Simulation summary

With r2SCAN on r2SCAN+rVV10 geometries, we obtain for intact adsorbed SiH3(NMe2) on Ru(0001) slab with an ordered (2×2) overlayer of O adatoms in threefold hcp positions (¼ monolayer) (coverage 0.99 per nm²) (remark: at best metastable, as a reacted form is lower) a work function after adsorption of 4.29 eV.
Calculations on intact adsorbed NH3 on bare Mo(110) slab (coverage 0.89 per nm²) with r2SCAN on r2SCAN+rVV10 geometries yield a work function after adsorption of 3.91 eV.
Calculations on intact adsorbed MeSO3H on bare Cu(111) slab (coverage 1.14 per nm²) with r2SCAN on r2SCAN+rVV10 geometries yield a work function after adsorption of 4.92 eV.
Calculations on reacted ZnMe2 (split into CH3Zn (on Ru) and CH3 (on Al and Ru)) on pristine RuAl(110) (coverage 1.00 per nm²) with r2SCAN on r2SCAN+rVV10 geometries (remark: other products may be lower) yield a work function after adsorption of 4.61 eV.
With r2SCAN on r2SCAN+rVV10 geometries, we obtain for intact adsorbed H2S on bare Ir(111) (coverage 0.98 per nm²) (remark: at best metastable, as a reacted form is lower) a work function after adsorption of 4.78 eV.
Calculations on reacted SiHMe3 (split into C3H9Si (on Si and Ti) and H (on Si and Ti)) on bare TiSi₂ (001) substrate (C54 phase) (coverage 0.64 per nm²) with r2SCAN on r2SCAN+rVV10 geometries (remark: the thin slab distorts; the surface is metastable, as it has a lower form; other products may be lower) yield a work function after adsorption of 3.46 eV.
With r2SCAN on r2SCAN+rVV10 geometries, we obtain for intact adsorbed InMe3 on pristine TiN(100) (coverage 0.86 per nm²) a work function after adsorption of 2.91 eV.
With r2SCAN on r2SCAN+rVV10 geometries, we obtain for intact adsorbed MeNH2 on pristine NiAl(110) (coverage 1.08 per nm²) a work function after adsorption of 3.69 eV.